Simulation summary

GGA-PBEsol gives Al$_2$NiPtTi$_2$ (space group P$\bar{6}$m2) (remark: without LO-TO splitting) a top zone-centre optical mode of 362 cm^-1.

GGA-PBEsol gives C$_4$GePb$_5$ (space group I$\bar{4}$) (remark: without LO-TO splitting) a top zone-centre optical mode of 514 cm^-1.